When a Be_{Si}-Cl_{C} pair in 4H-silicon carbide (4H polytype, charge -1, on the Si site with 4 C at 1.88 to 1.89 Å and the C site with 4 Si at 1.88 to 1.90 Å, atom: Si with 3 C at 1.85 Å and 3 Si at 2.47 to 2.49 Å, 2.6 Å from the defect) is calculated with HSE06 ΔSCF on r2SCAN geometries (remark: such values missed their lab check; the frozen core may make Si's shifts 10 to 20% too large), the Si 2p core-level shift relative to the same site in the perfect crystal is -1.53 eV and the Si 2p core-level shift with respect to the site-averaged pristine bulk value is -1.55 eV.
We ran PBEsol ΔSCF on r2SCAN geometries on a V_{O}-H_{i} pair in zircon-type ZrSiO4 (charge -3, atom: Si with 3 O at 1.74 to 1.77 Å and 1 H at 1.76 Å, 1.3 Å from the defect) (remark: such values missed their lab check; the frozen core may make Si's shifts 10 to 20% too large) and found that its Si 2p core-electron binding energy shift (ΔCEBE) relative to the pristine lattice is -2.69 eV.
We ran HSE06 ΔSCF on a Si atom (bonded to 3 O at 1.61 to 1.65 Å and 1 Si at 2.38 Å; 1.4 Å from the defect's centre; 5.1 Å into the amorphous SiO2 from the interface) at an O vacancy (charge 0; 5.7 Å into the amorphous SiO2 from the interface) in a stack of Hf0.5Zr0.5O2 (orthorhombic, (100) orientation) on SiO2 (amorphous) (remark: atoms' shifts narrowly missed their lab check; one small model of the interface; the alloy is an ordered stand-in; the frozen core made Si's shifts 12% too large in test molecules) and found that its EB(Si 2p, with defect) − EB(Si 2p, same atom without defect) is -0.79 eV.
We ran r2SCAN ΔSCF on a Si atom (bonded to 2 O at 1.66 to 1.75 Å, 1 N at 1.90 Å and 1 Ti at 2.57 Å; 3.4 Å from the defect's centre; 2.0 Å into the amorphous SiO2 from the electrode's outer plane) at F on O's site (2.0 Å into the amorphous SiO2 from the electrode's outer plane) in a stack of TiN(001)–amorphous SiO2–TiN(001) junction with O added at an areal density of 1.7 nm⁻² (remark: atoms' shifts narrowly missed their lab check; one small model of the interface; the shift's zero is unsure by a few tenths of an eV; the frozen core made Si's shifts 12% too large in test molecules) and found that its Si 2p core-level shift relative to the mean binding energy 3 to 5.5 Å from the metal in defect-free amorphous SiO2 is -2.24 eV.